First-principles data

Within HSE06+D3(BJ), ZrTe2 in R-3m is found to have a lowest Γ-point phonon frequency excluding acoustic modes (imaginary reported as negative) of 104.6 cm-1.

InGa$_{3}$P$_{3}$Sb in R3m, #160 (under biaxial strain of +1% in the (0001) plane, other dimensions fixed) was studied in GFN1-xTB (tight binding), where its lowest Γ-point phonon frequency excluding acoustic modes (imaginary reported as negative) equals 34.58 cm-1.

Within SevenNet-l3i5 (machine-learned potential), HfNi2Si3 in P-4m2 is found to have a lowest Γ-point phonon frequency excluding acoustic modes (imaginary reported as negative) of 111.2 cm-1.

Within r2SCAN, AgSb$_{3}$S$_{6}$ in P$\bar{1}$, #2 (at the lattice parameters of AgBi$_{3}$S$_{6}$) is found to have a lowest Γ-point phonon frequency excluding acoustic modes (imaginary reported as negative) of -51.41 cm-1.

delta-AuSn (under biaxial strain of +2.4% in the (0001) plane, other dimensions fixed) was studied in PBEsol, where its lowest Γ-point phonon frequency excluding acoustic modes (imaginary reported as negative) equals 42.95 cm-1.

Within r2SCAN+rVV10, Ge$_{2}$TeSe$_{4}$S$_{2}$ in C2, #5 (uniaxial [010] strain of -3%) is found to have a lowest Γ-point phonon frequency excluding acoustic modes (imaginary reported as negative) of 63.16 cm-1.

Cs2TlVSe4 in I-42m was studied in HSE06, where its lowest Γ-point phonon frequency excluding acoustic modes (imaginary reported as negative) equals 28.52 cm-1.

Within PET-MAD-S 1.6+D3(BJ) (machine-learned potential), ScIn$_{2}$AlN$_{4}$ in R3m, #160 is found to have a lowest Γ-point phonon frequency excluding acoustic modes (imaginary reported as negative) of 109.7 cm-1.

Within rev-vdW-DF2, CrB-type TaB ([100]–[010] shear strain: +4.5%) is found to have a lowest Γ-point phonon frequency excluding acoustic modes (imaginary reported as negative) of 161.4 cm-1.

Pd$_{2}$Tl$_{3}$ in P$\bar{3}$m1, #164 (biaxial ε$_{∥}$ = -0.8%, (10$\bar{1}$0) plane) was studied in r2SCAN, where its lowest Γ-point phonon frequency excluding acoustic modes (imaginary reported as negative) equals 54.94 cm-1.

CsNaS in P$\bar{6}$m2, #187 was studied in HSE06, where its lowest Γ-point phonon frequency excluding acoustic modes (imaginary reported as negative) equals 69.56 cm-1.

Within r2SCAN, K$_{2}$V$_{2}$Br$_{5}$Cl in Amm2, #38 (remark: not the ground state) is found to have a lowest Γ-point phonon frequency excluding acoustic modes (imaginary reported as negative) of -32.43 cm-1.